Calculated properties

transition-state theory on r2SCAN+rVV10 gives the reaction GeH4(g) + H* → GeH3* + H2(g) (exchange with a surface group; the two bonds swap partners) at a surface Si atom on strained Si(001)-2x1:H (−3.0% in-plane, negative for compression) (A = 2.22 nm² per surface cell) (remark: not checked against measurements; a lower path may exist) a log10 of the rate of crossing the barrier in s⁻¹ (from the gas at 1 Torr, per free site, 400 °C) of -14.7, a log10 of the rate of crossing the barrier in s⁻¹ (from the gas at 1 Torr, per free site, 600 °C) of -10.4, a log10 of the rate of crossing the barrier in s⁻¹ (from the gas at 1 Torr, per free site, 800 °C) of -7.7 and a log10 of the rate of crossing the barrier in s⁻¹ (from the gas at 1 Torr, per free site, 1000 °C) of -5.8.